{"compound": "CaSbF5", "space_group": "P21/c", "method": "r²SCAN + spin-orbit coupling", "valence spin splitting [meV]": 0.00, "valence spin splitting coefficient α [eV Å]": 0.00, "conduction spin splitting [meV]": 0.00, "conduction spin splitting coefficient α [eV Å]": 0.00}
{"compound": "LiAcOI2", "space_group": "P4/nmm", "method": "r²SCAN+rVV10", "electron density of states mass [m_e]": 1.1, "effective density of conduction states at 300 K [per cm³]": 2.7e+19, "distance to the next conduction band [eV]": 0.35, "hole mass [m_e]": 1.4, "hole density of states mass [m_e]": 6.9, "effective density of valence states at 300 K [per cm³]": 4.6e+20}
{"compound": "tetragonal Rb3MnBr5", "space_group": "I4/mcm, #140", "method": "r²SCAN + spin-orbit coupling", "magnetic anisotropy constant [MJ/m³]": -0.036, "magnetic anisotropy energy [meV per magnetic atom]": -0.069}
{"compound": "monoclinic Na2MnCr2Se6", "space_group": "C2/m, #12", "method": "DFT-r2SCAN", "magnetic moment [μB/atom]": 0.82}